Calculated properties

elementary step CH2N* + * → HCN* + H* on Mo(321); r2SCAN+rVV10//rev-vdW-DF2 (remark: not checked against measurements); ΔE_rxn (species adsorbed separately): -0.50 eV
wurtzite BeO alloyed with Mg at 41.7% of the cation sites, stress-free, one quasi-random Be28Mg20O48 cell; GGA-PBEsol (remark: not checked against measurements); basal-plane static dielectric constant at fixed strain: 8.81; static dielectric constant parallel to c at constant strain, ε∥^S: 9.80; in-plane optical dielectric constant (perpendicular to c): 3.12; ε∞,∥: 3.16
Si(110)-H surface, reaction PH3(g) + H* → PH2* + H2(g) (exchange with a surface group; the two bonds swap partners) at a surface Si atom, 1.25 nm² cell; r2SCAN+rVV10 (remark: not checked against measurements); transition-state energy relative to the adsorbed state: 2.19 eV; transition-state energy relative to the separated reactants: 2.05 eV; Eb,rev referenced to the adsorbed products: 2.24 eV; overall energy barrier including desorption (largest rise from any state to a later one): 2.19 eV
aqueous reaction Si(OH)3-NH2 + F⁻ (Si–N cleavage, SiN_x cluster model), no further explicit waters, etchant at 1 mol/L, associative path; r2SCAN-D4/SMD//B3LYP-D4 (remark: this method missed its lab check; in ωB97M-V/SMD it lies below a neighboring minimum, so is no barrier from that side; with so few waters the separated reactants lie too high, so the etchant seems too reactive); Gibbs free energy of TS2 (Si–N bond cleavage) relative to the separated reactants at 25 °C: -30.0 kJ mol⁻¹
gaseous MgH(NMe2), name: (dimethylamido)hydridomagnesium; binary-encounter-Bethe (BEB) theory on Hartree-Fock orbitals with an ωB97M-V threshold (remark: not checked against measurements); electron-impact TICS at 50 eV: 11.2 Å²; electron-impact TICS at 70 eV: 11.6 Å²; electron-impact TICS at 100 eV: 11.0 Å²; electron-impact TICS at 200 eV: 8.49 Å²; electron-impact TICS at 500 eV: 4.87 Å²; electron-impact TICS at 1000 eV: 2.92 Å²
otherwise clean Ge(001)-2×1, reaction SiH2* → Si* + H2(g) (elimination from an adsorbed fragment; the group's H leaves with one of its own H atoms) bridging the two atoms of one dimer (Ge and Ge), 2.56 nm² cell; r2SCAN+rVV10; difference in zero-point energy between the separated products and the reactant state (products minus reactant): -0.15 eV
H interstitial in an amorphous In-Zn mixed oxide (In:Zn = 1:2 by moles of metal), 156-atom sample no. 2, Fermi level at the conduction band minimum, against ½H2; HISS (remark: a learned potential made the glass; not checked against measurements; corrected for the glass's own relaxation); site-minimum formation energy, charge +1: -1.19 eV
reaction SiHBrI2(g) + e⁻ → SiHBrI⁺(g) + I(g) + 2e⁻; PBE0-D3(BJ)//ωB97X-D3(BJ) (remark: not checked against measurements); thermochemical reaction threshold ΔE(0 K): 10.56 eV
NH2/NH-terminated β-Si3N4(0001) (6.0 and 6.0 nm⁻², respectively), reaction N-SiH2I* + NH2 → N-SiHI* + NH3 (hydrogen abstraction by a radical; following N-H* + SiH2I2 → N-SiH2I* + HI; the grafted Si is bonded to one NH of the surface), 1.50 nm² cell; RPBE//r2SCAN+rVV10 (remark: not checked against measurements); reaction energy from separated reactants to separated products: -1.08 eV; E(adsorbed products before desorption) − E(separated reactants): -1.06 eV; ΔE_des (gaseous product): -0.02 eV
gaseous Mo(CO)(PMe3), name: carbonyl(trimethylphosphine)molybdenum; ωB97M-V//ωB97X-D3(BJ) (remark: not checked against measurements); vertical IE: 5.90 eV; adiabatic IP: 5.29 eV
clean (100)-oriented TiN surface, reaction RuO4 → RuO4* (between the inhibitors) at a full inhibitor layer of acetylacetone (enol) (bound by Hacac → C5H7O2* + ½ H2; 3.4 per nm²), 1.78 nm² cell, gas at 10 Pa; transition-state theory on r2SCAN+rVV10 (remark: not checked against measurements; each molecule is taken to wait as the bound ion; from a constrained structure, not a true saddle; other bonds change too; the top may be a constrained point on the way into the layer; with estimated vibrations); log10(k_−1/s⁻¹) for the reverse step at 250 °C: -14.6
scission of surface-bound CH3CO into surface-bound CH3 and CO on Pt(111); harmonic transition-state theory on r2SCAN+rVV10//rev-vdW-DF2 (remark: the same calculation in rev-vdW-DF2 missed its lab check on barriers); decadic logarithm of the forward rate coefficient in s⁻¹ at 200 °C: -0.7; decadic logarithm of the forward rate coefficient in s⁻¹ at 300 °C: 1.7; decadic logarithm of the forward rate coefficient in s⁻¹ at 400 °C: 3.4; log10 of the reverse reaction rate per site in s⁻¹ at unit coverages and 300 °C: -4.8
hydroxylated monoclinic ZrO2(-111) facet bearing 4.5 bridging OH groups per square nanometer, reaction [C2H3O2]* + Ru(tmm)(CO)3 → [C2H3O2]Ru(tmm)(CO)2* + CO (Ru(tmm)(CO)3 = tricarbonyl(trimethylenemethane)ruthenium) at a full inhibitor layer of acetic acid (bound by AcOH + OH* → C2H3O2* + H2O; 4.5 per nm²), less one molecule per cell,, 1.33 nm² cell, gas at 10 Pa; transition-state theory on rev-vdW-DF2//r2SCAN+rVV10 (remark: not checked against measurements; an unconfirmed saddle; with estimated vibrations); log₁₀ of the net reaction rate per surface site (s⁻¹) at 150 °C, side reactions ignored: -16.7; log₁₀ of the net reaction rate per surface site (s⁻¹) at 250 °C, side reactions ignored: -13.6; log₁₀ of the net reaction rate per surface site (s⁻¹) at 350 °C, side reactions ignored: -11.5
gaseous Ga(PH3)⁻, anion of: (phosphine)gallium; ωB97M-V//ωB97X-D3(BJ); ground state multiplicity M: 3
gaseous borazine, N atom (bonded to H and 2 B; one of 3 alike), isolated molecule; RPBE ΔSCF on r2SCAN+rVV10 geometries; binding energy Eb of the nitrogen 1s level with respect to the vacuum level on a scale anchored to one measured peak: 404.47 eV; N 1s binding energy shift relative to N bonded to 3 H in gas-phase NH3: -1.05 eV
tetragonal (P42/nmc) Hf0.5Zr0.5O2 co-doped with La on 3.12% and Gd on 3.12% of the cation sites, with compensating vacancies on 1.56% of the O sites, stress-free, one quasi-random Hf15Zr15LaGdO63 cell; GGA-PBEsol (remark: not checked against measurements; the tetragonal cell is distorted, and is tetragonal only on average); short lattice constant of the pseudocubic cell: 5.101 Å; pseudocubic lattice parameter bpc, with apc ≤ bpc ≤ cpc: 5.103 Å; longest pseudocubic axis: 5.180 Å
gas-phase ion-pair formation e⁻ + InMeF(dmp) → InMeF⁻ + dmp⁺ (rearranged) + e⁻, dmp: 3-dimethylaminopropyl; B2GP-PLYP-D3(BJ)//ωB97X-D3(BJ) (remark: not checked against measurements); thermochemical reaction threshold ΔE(0 K): 6.38 eV
InGaZnO4 (R3m) with B on 25% of the Ga sites (3.1×10²¹ cm⁻³), crystal with Ga and Zn in separate layers, periodic array of neutral dopants, at the undoped r2SCAN lattice, site symmetry 3m, no spin-orbit coupling; TASK on r2SCAN geometries (remark: not checked against measurements); shift of the conduction band minimum on doping, referenced to the host atomic cores: -0.133 eV; fraction of spectral weight preserved at the conduction band edge: 79 %; B contribution to the conduction band minimum: 2.8 %
titanium disilicide (No. 63), bound H–vacancy pair, with the vacancy on the Ti site,; r2SCAN meta-GGA (remark: not checked against measurements); log₁₀(N_vac/N_host) for a trapped H fraction of 0.5 at T = 100 °C: -5.1; log₁₀(N_vac/N_host) for a trapped H fraction of 0.5 at T = 400 °C: -2.8; log₁₀(N_vac/N_host) for a trapped H fraction of 0.5 at T = 800 °C: -1.8
interstitial molecular O2 in low-density amorphous InGaZnO4 (ρ = 4.75 g/cm³), at a site beside a void where it rests at charge 0 as a triplet O2 molecule, with O bonded to no metal, and O bonded to no metal; r2SCAN meta-GGA (remark: a learned potential made the glass; not checked against measurements, and a related check on crystals missed; one site in one model; in a larger cell the conduction band may take its electrons; includes a lasting rearrangement of the glass); (0/-2) defect level below the bottom of the conduction band: 0.01 eV; (-1/-2) defect level below the bottom of the conduction band: -0.20 eV
bare RuAl(110), F atom (bonded to W, and to Al of the surface; F-W 2.18 Å, F-surface Al 1.86 Å; one of 2 alike) of intact adsorbed WF6, coverage 1.00 per nm²; r2SCAN ΔSCF on r2SCAN+rVV10 geometries (remark: its lab check passed, but had no case like this; partly dissociated, with a bond stretched by over 18%; at best metastable, as a reacted form is lower); Fermi-referenced F 1s XPS binding energy calibrated to a single measured peak: 684.55 eV
gaseous WFCl4, name: tetrachlorofluorotungsten; B2GP-PLYP-D3(BJ)//ωB97X-D3(BJ) (remark: not checked against measurements); vertical IE: 8.68 eV; adiabatic IP: 8.46 eV; VEA: 2.82 eV; adiabatic electron affinity Eea: 3.11 eV; vertical detachment energy of the anion: 3.38 eV
amorphous oxide of In and Ga in the atomic ratio 2:1, Ga atom (bonded to 5 O; 2.84 Å from the defect) at interstitial H (charge -1; as a hydroxyl; nearest metals In at 2.4 Å, In at 2.5 Å, In at 2.6 Å, Ga at 2.8 Å and In at 3.1 Å); HSE06 on r2SCAN geometries (remark: such values missed their lab check; a learned potential made the glass; the structure isn't a minimum in HSE06; it may ionize in a larger cell; metals trap two of the electrons, and in HSE06 such forms are almost never as stable as charge +1); nuclear quadrupole coupling constant C_Q of ⁷¹Ga: 8.3 MHz
isolated neutral Ti–Bi atom pair, lowest electronic state found, classical scattering by the repulsive part of the potential, by centre-of-mass energy; scalar-relativistic MP2 (remark: not checked against measurements); diffusion cross-section Q⁽¹⁾ at E = 100 eV: 5.06 Å²; diffusion cross-section Q⁽¹⁾ at E = 300 eV: 3.10 Å²; diffusion cross-section Q⁽¹⁾ at E = 1000 eV: 1.66 Å²; diffusion cross-section Q⁽¹⁾ at E = 3000 eV: 0.878 Å²